First-principles data

Ba2YNbO6 (P4/mmm) by MACE-MPA-0+D3(BJ) (machine-learned potential) → bulk modulus 132 GPa
ZrSi4C5 (I-4) by GFN1-xTB (tight binding) → bulk modulus 185 GPa
ScInN2 (P3m1) by PET-MAD-S 1.6 (machine-learned potential) → bulk modulus 132 GPa
B2 W0.5Mo0.5 (Pm-3m) by PET-OMat-S (machine-learned potential) → bulk modulus 273 GPa
WMoS6 (P4mm) by PET-MAD-S 1.6 (machine-learned potential) (remark: doubtful: it relaxed to a cell whose proportions differ from the given one's by over 8%) → bulk modulus 44 GPa
Cu3Au-type Pt3Cd by PBE → bulk modulus 190 GPa
Mg3PdCu8 (P-4m2) by EAM (force field) → bulk modulus 118 GPa
ordered AlSb0.25As0.75 (P-43m), lattice parameters set to Ga4SbAs3 values by PET-MAD-S 1.6+D3(BJ) (machine-learned potential) → bulk modulus 66 GPa
LiBiO3 (R-3) by SevenNet-l3i5 (machine-learned potential) → bulk modulus 63 GPa
SrPbTi2O6 (Pmm2) by PBEsol → bulk modulus 127 GPa
ZnLi (Pm-3m) by r2SCAN → bulk modulus 39 GPa
B1 VC by PET-OMat-S (machine-learned potential) → bulk modulus 274 GPa
face-centered cubic W by EAM (force field) (remark: doubtful: the cell is unstable against strain in DFT) → bulk modulus 167 GPa; vs experiment: W (Im-3m): bulk modulus = 311 GPa (293 K)
MnNi2In (Fm-3m), on the lattice of MnCu2In by PBE → bulk modulus 92 GPa
Na3As-type K3As (P63/mmc) by PBE → bulk modulus 13 GPa
TiW2NbCo8 (P3m1) by SevenNet-l3i5 (machine-learned potential) → bulk modulus 238 GPa